GAM predicts that ZrAgIn [F-43m] has a bulk elastic modulus of 73 GPa.

PBEsol gives Al3PAsSb [Cm] a bulk elastic modulus of 69 GPa.

PBEsol predicts that orthorhombic Ca2MgPAs [Cmc2_1, no. 36] has a bulk elastic modulus of 50 GPa.

HISS+SOC gives tetragonal Ca4BiSeSI [I-4m2, no. 119] a bulk elastic modulus of 40 GPa.

PET-MAD-S 1.6 (machine-learned potential) gives Sr4SeS2Te [Pmmm] a bulk elastic modulus of 45 GPa.

PET-OMAD-S+D3(BJ) (machine-learned potential) predicts that rhombohedral CdZn4SeTe4 [R3m, no. 160] has a bulk elastic modulus of 53 GPa.

EAM (force field) predicts that tetragonal Co4Cu5 [I4/mmm, no. 139] has a bulk elastic modulus of 134 GPa.

PET-OMat-S (machine-learned potential) gives AlSnCu [Ima2] a bulk elastic modulus of 66 GPa.